Calculated properties

crystal & case & theory & remark & result \\
\hline
Al(N(CH3)2)2 adsorbed on Al-terminated D023-ZrAl3(110) & - & rev-vdW-DF2 & - & net Bader charge of the adsorbate -0.74 e; work-function difference between the surface with and without the adsorbate, one adsorbate per 1.47 nm² -0.81 eV; maximum harmonic vibrational wavenumber of the adsorbate 2981 1/cm \\
NO adsorbed on Ir(111) precovered with 2.9 PF3 per nm² & 1.03 nm² cell & rev-vdW-DF2 & - & net Bader charge of the adsorbate -0.52 e; work function change upon adsorption, ΔΦ 0.09 eV; maximum harmonic vibrational wavenumber of the adsorbate 1449 1/cm \\
WOCl4* on Si-terminated tetragonal WSi2(112) with W* preadsorbed at 18.5 nm⁻² & A = 1.24 nm² & rev-vdW-DF2 & an adsorbed state may be short-lived; it may split as it lands; the layer is metastable & net Bader charge of the adsorbate -2.07 e; work function change upon adsorption, ΔΦ 0.49 eV; maximum harmonic vibrational wavenumber of the adsorbate 555 1/cm \\
SiCl4 adsorbed on Co/Si-terminated CoSi(100) precovered with 20.5 Co per nm² & 1.17 nm² cell & rev-vdW-DF2 & - & net Bader charge of the adsorbate -0.04 e; work function change upon adsorption, ΔΦ -0.68 eV; maximum harmonic vibrational wavenumber of the adsorbate 599 1/cm \\
Me-amd adsorbed on Ru(10-15) precovered with 17.7 Si per nm² & 1.69 nm² cell, Me-amd: N,N'-dimethylacetamidinate & rev-vdW-DF2 & the surface itself rearranges; the layer rearranges into a lower form than its reference; the layer is metastable & net Bader charge of the adsorbate -0.85 e; work function change upon adsorption, ΔΦ -1.24 eV; maximum harmonic vibrational wavenumber of the adsorbate 3086 1/cm \\
SiMe4 adsorbed on 4H-SiC(0001), with one H on each top Si atom & molecular adsorbate, areal density 1.02 nm⁻² & r2SCAN+rVV10 & - & net Bader charge of the adsorbate -0.01 e; vacuum-level change caused by the adsorbate -0.02 eV \\
α-cristobalite SiO2(101) with 4.9 F per nm² and adsorbed CO2 & molecular adsorbate, areal density 0.61 nm⁻² & r2SCAN+rVV10 & - & net Bader charge of the adsorbate 0.00 e; vacuum-level change caused by the adsorbate -0.02 eV \\
SiHI3 on Ni-terminated δ-Ni2Si(100) (b < a < c setting) with 2.9 PF3 nm⁻² preadsorbed & A = 1.05 nm² & rev-vdW-DF2 & the layer rearranges into a higher form than its reference, and a lower one may exist; an adsorbate has partly split; an adsorbed state may be short-lived & net Bader charge of the adsorbate 0.08 e; work function change upon adsorption, ΔΦ -0.38 eV; maximum harmonic vibrational wavenumber of the adsorbate 1651 1/cm \\
Ti(cyclo[CCHCHCHCH])(CH3)2Cp adsorbed on Si/Ti-terminated Ti5Si3(0001) & - & rev-vdW-DF2 & the program warned about an electronic state; an adsorbate's ring lies on the surface, and has nearly left its metal & net Bader charge of the adsorbate -1.33 e; work-function difference between the surface with and without the adsorbate, one adsorbate per 1.44 nm² -0.64 eV; maximum harmonic vibrational wavenumber of the adsorbate 3161 1/cm \\
CH3CHCHC adsorbed on Si-terminated hexagonal MoSi2(10-11) & - & rev-vdW-DF2 & - & net Bader charge of the adsorbate -1.97 e; work-function difference between the surface with and without the adsorbate, one adsorbate per 1.07 nm² -0.61 eV; maximum harmonic vibrational wavenumber of the adsorbate 3018 1/cm \\
PH3 on GaAs(100)-(2×2) capped by As-S mixed dimers & molecular adsorbate, areal density 0.78 nm⁻² & r2SCAN+rVV10 & a bond of the surface opens & net Bader charge of the adsorbate 0.24 e; vacuum-level change caused by the adsorbate -0.43 eV \\
HCOOH on the fluorinated β-Ga2O3(010) surface carrying 2.9 terminal and 8.7 bridging F atoms per nm² & molecular adsorbate, areal density 0.73 nm⁻² & r2SCAN+rVV10 & the surface is metastable, as it has a lower form & net Bader charge of the adsorbate 0.09 e; vacuum-level change caused by the adsorbate -0.67 eV \\
N2 adsorbed on Mo(110) precovered with 2.3 (EtCp) per nm² & 1.75 nm² cell & rev-vdW-DF2 & - & net Bader charge of the adsorbate -1.50 e; work function change upon adsorption, ΔΦ 0.08 eV; maximum harmonic vibrational wavenumber of the adsorbate 1050 1/cm \\
SiH2I2 adsorbed on Si-terminated NbSi2(10-12) with 13.7 × 10¹⁴ atoms/cm² of predeposited Si & A = 1.53 nm² & rev-vdW-DF2 & the layer has a lower arrangement that the search missed & net Bader charge of the adsorbate -0.01 e; work function change upon adsorption, ΔΦ -0.10 eV; maximum harmonic vibrational wavenumber of the adsorbate 2187 1/cm \\
CH2NCH2 adsorbed on Al/Cu-terminated η2-CuAl (001) (b < c < a axis convention) & - & rev-vdW-DF2 & - & net Bader charge of the adsorbate -1.46 e; work-function difference between the surface with and without the adsorbate, one adsorbate per 1.23 nm² -0.08 eV; maximum harmonic vibrational wavenumber of the adsorbate 3003 1/cm \\
RhCl3 adsorbed on Si-terminated MnP-type RhSi(011) (axes b < a < c) precovered with 8.2 I per nm² & 1.58 nm² cell & rev-vdW-DF2 & the layer rearranges into a higher form than its reference, and a lower one may exist & net Bader charge of the adsorbate -1.44 e; work function change upon adsorption, ΔΦ 0.16 eV; maximum harmonic vibrational wavenumber of the adsorbate 353 1/cm \\
SiHCl3 adsorbed on Si-terminated Mo3Si(110) with 8.9 × 10¹⁴ atoms/cm² of predeposited Si & A = 1.35 nm² & rev-vdW-DF2 & - & net Bader charge of the adsorbate -0.05 e; work function change upon adsorption, ΔΦ -0.24 eV; maximum harmonic vibrational wavenumber of the adsorbate 2235 1/cm \\
H* on Si-terminated TaSi2(10-12) pre-covered with 13.8 H nm⁻² & A = 1.53 nm² & rev-vdW-DF2 & the surface itself rearranges & net Bader charge of the adsorbate -0.59 e; work function change upon adsorption, ΔΦ -0.06 eV; maximum harmonic vibrational wavenumber of the adsorbate 1582 1/cm \\
Co(CH2CHCH2)(CO)3/Si-terminated CoSi2(111) with an Co precoverage of 6.1 nm⁻² & A = 1.49 nm² & rev-vdW-DF2 & a bond is so stretched that an adsorbate may be little more than its pieces & net Bader charge of the adsorbate -0.73 e; work function change upon adsorption, ΔΦ 0.22 eV; maximum harmonic vibrational wavenumber of the adsorbate 3117 1/cm \\
Hf(NH3)Cp adsorbed on Hf/N-terminated HfN(100) & - & rev-vdW-DF2 & some starts fell apart, so it may be short-lived & net Bader charge of the adsorbate 0.27 e; work-function difference between the surface with and without the adsorbate, one adsorbate per 1.03 nm² -0.40 eV; maximum harmonic vibrational wavenumber of the adsorbate 3320 1/cm \\
hexafluorobutadiene adsorbed on bare hexagonal La2O3(0001) & coverage 0.83 per nm², intact & r2SCAN+rVV10 & at best metastable, as a reacted form is lower in r2SCAN+rVV10 & net Bader charge of the adsorbate -0.29 e; vacuum-level change caused by the adsorbate 0.86 eV \\
OH on CO-precovered Rh(211) (9.4 CO/nm²) & A = 1.07 nm² & rev-vdW-DF2 & - & net Bader charge of the adsorbate -0.35 e; work function change upon adsorption, ΔΦ -0.06 eV; maximum harmonic vibrational wavenumber of the adsorbate 3517 1/cm \\
Ta(NtBu)(NEt2)3 adsorbed on bare Al(111) & molecular adsorbate, areal density 0.69 nm⁻² & r2SCAN+rVV10 & partly dissociated, with a bond stretched by over 18%; some Bader basins are ill defined & net Bader charge of the adsorbate -0.82 e \\
AlH(CH3)/Al-terminated Al3Ti(110) with an F precoverage of 15.0 nm⁻² & A = 1.4 nm² & rev-vdW-DF2 & the surface itself rearranges; the layer has a lower arrangement that the search missed; may include a further rebuilding of the surface & net Bader charge of the adsorbate 0.93 e; work function change upon adsorption, ΔΦ -0.06 eV; maximum harmonic vibrational wavenumber of the adsorbate 3006 1/cm \\
HCl adsorbed on the mixed aluminum/rhodium-terminated (110) face of RhAl already covered with 8.9 oxygen atoms per square nanometer & A = 1.01 nm² & rev-vdW-DF2 & the surface itself rearranges; an adsorbed state may be short-lived; only a state on top of the layer, and a chemisorbed one may have been missed; may include a further rebuilding of the surface & net Bader charge of the adsorbate -0.02 e; work function change upon adsorption, ΔΦ 0.16 eV; maximum harmonic vibrational wavenumber of the adsorbate 2321 1/cm \\
atomic Cl adsorbed on Si-terminated C54-TiSi2(111) precovered with 15.4 F per nm² & A = 1.36 nm² & rev-vdW-DF2 & the surface itself rearranges; the layer rearranges into a lower form than its reference; the layer has a lower arrangement that the search missed; may include a further rebuilding of the surface & net Bader charge of the adsorbate -0.69 e; work function change upon adsorption, ΔΦ 0.05 eV; maximum harmonic vibrational wavenumber of the adsorbate 330 1/cm \\
CH3CCHC(CH3)O adsorbate on the Al/Ru-terminated RuAl(110) facet & - & rev-vdW-DF2 & - & net Bader charge of the adsorbate -1.23 e; work-function difference between the surface with and without the adsorbate, one adsorbate per 1.01 nm² -0.67 eV; maximum harmonic vibrational wavenumber of the adsorbate 3033 1/cm \\
ScCp2Cl adsorbed on Al/Sc-terminated Al3Sc(111) precovered with 6.9 CH3 per nm² & A = 2.03 nm² & rev-vdW-DF2 & - & net Bader charge of the adsorbate -0.08 e; work function change upon adsorption, ΔΦ 0.18 eV; maximum harmonic vibrational wavenumber of the adsorbate 3160 1/cm \\
Al(iPr-amd)(CH3) adsorbed on Al/Cu-terminated θ-CuAl2(101) & iPr-amd: N,N'-diisopropylacetamidinate & rev-vdW-DF2 & - & net Bader charge of the adsorbate 0.36 e; work-function difference between the surface with and without the adsorbate, one adsorbate per 1.88 nm² -0.94 eV; maximum harmonic vibrational wavenumber of the adsorbate 3058 1/cm \\
S on the clean (-111) surface of monoclinic HfO2 & coverage of 0.76 nm⁻² & r2SCAN+rVV10 & - & net Bader charge of the adsorbate -0.13 e; vacuum-level change caused by the adsorbate 0.06 eV; adsorbate magnetic moment, Hirshfeld spin analysis, magnitude 0.00 μ_B \\
ZrCp(NMe2)3 adsorbed on bare TiN(111), ending in Ti & molecular adsorbate, areal density 0.68 nm⁻² & r2SCAN+rVV10 & the slab's magnetism is unchecked; the slab's magnetism is probably much exaggerated; at best metastable, as a reacted form is lower in r2SCAN+rVV10 & net Bader charge of the adsorbate -1.43 e; adsorption-induced work function change -1.34 eV; adsorbate magnetic moment, Hirshfeld spin analysis, magnitude 0.77 μ_B \\
octafluorocyclobutane adsorbed on bare AlN(10-10) & molecular adsorbate, areal density 1.08 nm⁻² & r2SCAN+rVV10 & - & net Bader charge of the adsorbate -0.09 e; vacuum-level change caused by the adsorbate -0.46 eV \\